{"formula": "GdBa₂Cl₇ (010)", "sg": "P2₁/c", "case": "top layer Cl, then Gd, from the bulk band edges", "xc": "r2SCAN+rVV10", "ionization energy [eV]": 7.62}
{"formula": "AlCd₂AgTe₄", "sg": "I4̄2m", "case": "Al-site Mg, growth conditions giving the lowest defect formation energy", "xc": "r2SCAN+rVV10 with HSE06 band edges", "formation energy with Fermi level at valence band top (charge 0) [eV]": 1.07, "formation energy with Fermi level at valence band top (charge -1) [eV]": 1.14}